DFT results

Q: What does MACE-MPA-0 (machine-learned potential) give for tetragonal SrRuO3 in I4/mcm ((001) biaxial strain, ε = +1.2%)?
A: The energy relative to the unstrained structure is 1.887 meV per atom and the average of the two in-plane principal stresses (tension taken as positive) is 1.994 GPa.